Computed values

SrCaWO5 (P1) | DFT-HSE06 (remark: doubtful: it includes the strain energy of another functional's geometry) | enthalpy of mixing ΔH_mix from the C2 end members Ca2WO5 and Sr2WO5: 9.957 meV per atom